1. amorphous InGaZnO$_{4}$ cooled from the melt at 270 K/ps, O atom (bonded to 1 In, 1 Ga and 1 Zn at 1.85 to 2.07 Å), quenched, defect-free, sample ID 3: r²SCAN (remark: such values missed their lab check; a learned potential made the glass) C_Q(¹⁷O) 4.75 MHz, η (EFG) 0.58
2. a-In-Zn-O (cation ratio In:Zn = 1:1), O atom (bonded to 1 In and 2 Zn; to 1 In and 3 Zn without the defect; 3.70 Å from the defect) at interstitial H (charge -1; as a hydroxyl; nearest metals Zn at 2.7 Å, In at 2.7 Å, In at 2.8 Å, Zn at 2.8 Å and In at 3.0 Å): HSE06 on r2SCAN geometries (remark: such values missed their lab check; a learned potential made the glass; it may ionize in a larger cell; metals trap two of the electrons, and in HSE06 such forms are almost never as stable as charge +1; includes a lasting rearrangement of the glass) C_Q(¹⁷O) 3.78 MHz